DFT results

hybrid DFT (HSE06) predicts that near-interfacial C-site Si in the SiO2/4H-SiC(11-20) system (0.5 Å into the 4H-SiC from interface 1, at a site bonded to 4 Si) (remark: one site in one model; a metastable level; includes a wider rearrangement of the stack; involves a charge that breaks a bond of the interface's own; this method missed its lab check) has a (+2/+1) charge transition level above the VBM of 4H-SiC of 0.88 eV, a +2/+1 defect level measured down from the conduction-band bottom of 4H-SiC of 2.25 eV, a thermodynamic transition level ε(+2/+1) relative to the valence band maximum of amorphous SiO2 of 3.29 eV, a trap depth below the conduction band of amorphous SiO2, +2/+1 transition of 4.18 eV, a (+1/0) charge transition level above the VBM of 4H-SiC of 0.82 eV and a +1/0 defect level measured down from the conduction-band bottom of 4H-SiC of 2.31 eV.